Simulation summary

Task: estimate the r2SCAN result for the oxygen self-interstitial in Zr2Cs2O5 (space group No. 12).
Answer: O–host binding energy for a single guest atom -0.03 eV, excess volume of the cell with one added O atom over the pristine cell 5.9 Å^3 and total magnetic moment of the cell with one extra O atom relative to the pristine cell 0.00 μ_B